DFT results

Mg7Mo16O32Sn (space group I-42m) | r²SCAN+U | volume 12.3 Å³/atom
CrB-type AlZr (space group Cmcm) | r²SCAN | volume 19.6 Å³/atom
CuIn2PS2 (space group I-4m2) | HSE06 | volume 22.9 Å³/atom
ScO2 (space group C2/m) | r²SCAN | volume 10.5 Å³/atom
CoK2O2 (space group P2_1/c) | r²SCAN+U | volume 19.1 Å³/atom
Ca5O12V3 (space group Pnma) | r²SCAN | volume 14.0 Å³/atom
CaPbCl4 (space group C2/m) | HSE06+D3 | volume 28.5 Å³/atom
BiSiTe3 (space group P-31m) | r²SCAN+D4 | volume 34.1 Å³/atom